crystal & space group & theory & result \\
\hline
Ti6O & P-31c & r2SCAN meta-GGA & superconducting temperature at other mu star (0.10) 1.7 K; superconducting temperature at other mu star (0.16) 0.43 K \\
Ga5As3Se3 & Pmm2 & r2SCAN+rVV10 and r2SCAN & largest shear thickness coupling k2 1.1 %; largest clamped film e31f 0.17 C/m²; largest harvesting figure 0.28 GPa \\